[r2SCAN] amorphous indium zinc oxide with an atomic In:Zn ratio of 2:1, In atom (bonded to 5 O; to 6 O without the defect; 2.48 Å from the defect) at an O vacancy (charge 0; the missing O was bonded to 3 In; nearest metals In at 1.7 Å, In at 2.3 Å, In at 2.5 Å, In at 3.0 Å and In at 3.2 Å) (remark: such values missed their lab check, which had only other elements; a learned potential made the glass; the structure isn't a minimum in HSE06): C_Q (e²qQ/h) of ¹¹⁵In = -304 MHz, electric-field-gradient (EFG) asymmetry η = 0.68
[r2SCAN] amorphous indium gallium oxide with an atomic In:Ga ratio of 3:1, In atom (bonded to 6 O; 2.66 Å from the defect) at an O vacancy (charge 0; the missing O was bonded to 2 In and 2 Ga; nearest metals Ga at 1.5 Å, Ga at 1.7 Å, In at 2.5 Å, In at 2.7 Å and In at 3.6 Å) (remark: such values missed their lab check, which had only other elements; a learned potential made the glass): C_Q (e²qQ/h) of ¹¹⁵In = 252 MHz, electric-field-gradient (EFG) asymmetry η = 0.55
[r2SCAN] amorphous mixed oxide of indium, gallium and zinc in the atomic proportions 1:4:1, In atom (bonded to 5 O; 3.37 Å from the defect) at interstitial H (charge -1; as H on metal; nearest metals In at 1.9 Å, Ga at 1.9 Å, Zn at 2.6 Å, Ga at 2.8 Å and Zn at 3.1 Å) (remark: such values missed their lab check, which had only other elements; a learned potential made the glass; usually not the lowest form at this charge; includes a lasting rearrangement of the glass): C_Q (e²qQ/h) of ¹¹⁵In = -157 MHz, electric-field-gradient (EFG) asymmetry η = 0.49
[r2SCAN] amorphous indium zinc oxide with an atomic In:Zn ratio of 1:5, In atom (bonded to 5 O; 2.87 Å from the defect) at an O vacancy (charge 0; the missing O was bonded to 2 In and 2 Zn; nearest metals In at 1.7 Å, Zn at 1.9 Å, Zn at 2.1 Å, In at 2.9 Å and Zn at 3.2 Å) (remark: such values missed their lab check, which had only other elements; a learned potential made the glass; it may ionize in a larger cell): C_Q (e²qQ/h) of ¹¹⁵In = 246 MHz, electric-field-gradient (EFG) asymmetry η = 0.30
[LAK on r2SCAN geometries] amorphous indium gallium oxide with an atomic In:Ga ratio of 1:1, In atom (bonded to 6 O at 2.05 to 2.29 Å), quenched sample no. 8, free of defects (remark: such values missed their lab check, which had only other elements; a learned potential made the glass): C_Q (e²qQ/h) of ¹¹⁵In = 238 MHz
[HSE06 on r2SCAN geometries] amorphous mixed oxide of indium, gallium and zinc in the atomic proportions 10:1:1, In atom (bonded to 5 O and 1 H; to 5 O without the defect; 2.07 Å from the defect) at an O vacancy with one H 2.5 Å away (charge -1; as H on metal; the missing O was bonded to 2 In and 1 Ga; the metals nearest to the vacant site are In at 1.4 Å, Ga at 1.6 Å, In at 2.2 Å, In at 3.2 Å and In at 3.5 Å) (remark: such values missed their lab check, which had only other elements; a learned potential made the glass; metals trap two of the electrons, and in HSE06 such forms are almost never as stable as charge +1): C_Q (e²qQ/h) of ¹¹⁵In = -213 MHz
[LAK on r2SCAN geometries] amorphous In-Zn oxide (In:Zn = 1:3), In atom (bonded to 5 O; 3.69 Å from the defect) (the lower in coupling of 2 such) at an O vacancy with one H 3.9 Å away (charge -1; as H on metal; the missing O was bonded to 1 In and 3 Zn; the metals nearest to the vacant site are Zn at 1.5 Å, Zn at 1.7 Å, Zn at 1.8 Å, Zn at 2.6 Å and Zn at 2.9 Å) (remark: such values missed their lab check, which had only other elements; a learned potential made the glass; metals trap two of the electrons, and in HSE06 such forms are almost never as stable as charge +1): C_Q (e²qQ/h) of ¹¹⁵In = -287 MHz
[r2SCAN] amorphous In-Zn oxide (In:Zn = 1:1), In atom (bonded to 5 O; to 6 O without the defect; 2.88 Å from the defect) at an O vacancy (charge 0; the missing O was bonded to 3 In and 1 Zn; nearest metals Zn at 1.6 Å, In at 2.0 Å, In at 2.0 Å, In at 2.9 Å and In at 3.1 Å) (remark: such values missed their lab check, which had only other elements; a learned potential made the glass): C_Q (e²qQ/h) of ¹¹⁵In = 140 MHz, electric-field-gradient (EFG) asymmetry η = 0.15
[r2SCAN with semicore states] amorphous mixed oxide of indium, gallium and zinc in the atomic proportions 3:2:1, In atom (bonded to 5 O at 2.07 to 2.23 Å), quenched sample no. 3, free of defects (remark: such values missed their lab check, which had only other elements; a learned potential made the glass): C_Q (e²qQ/h) of ¹¹⁵In = 289 MHz
[LAK on r2SCAN geometries] amorphous indium gallium oxide with an atomic In:Ga ratio of 2:1, In atom (bonded to 7 O; 3.92 Å from the defect) at interstitial H (charge -1; as H on metal; nearest metals In at 1.8 Å, In at 1.9 Å, In at 2.9 Å, In at 3.0 Å and Ga at 3.7 Å) (remark: such values missed their lab check, which had only other elements; a learned potential made the glass; usually not the lowest form at this charge): C_Q (e²qQ/h) of ¹¹⁵In = -265 MHz
[r2SCAN] amorphous indium zinc oxide with an atomic In:Zn ratio of 5:1, In atom (bonded to 5 O and 1 H; to 6 O without the defect; 2.29 Å from the defect) at an O vacancy holding two H (charge +2; as one H on metal and a hydroxyl; the missing O was bonded to 3 In; nearest metals In at 2.0 Å, In at 2.3 Å, In at 2.7 Å, Zn at 2.8 Å and In at 3.5 Å) (remark: such values missed their lab check, which had only other elements; a learned potential made the glass): C_Q (e²qQ/h) of ¹¹⁵In = -316 MHz, electric-field-gradient (EFG) asymmetry η = 0.31
[LAK on r2SCAN geometries] amorphous mixed oxide of indium, gallium and zinc in the atomic proportions 2:1:3, In atom (bonded to 4 O and 1 H; to 5 O without the defect; 1.84 Å from the defect) at an O vacancy holding one H (charge +1; as H on metal; the missing O was bonded to 2 In and 2 Zn; nearest metals Zn at 1.8 Å, In at 2.0 Å, In at 2.5 Å, Zn at 2.7 Å and In at 3.5 Å) (remark: such values missed their lab check, which had only other elements; a learned potential made the glass): C_Q (e²qQ/h) of ¹¹⁵In = 170 MHz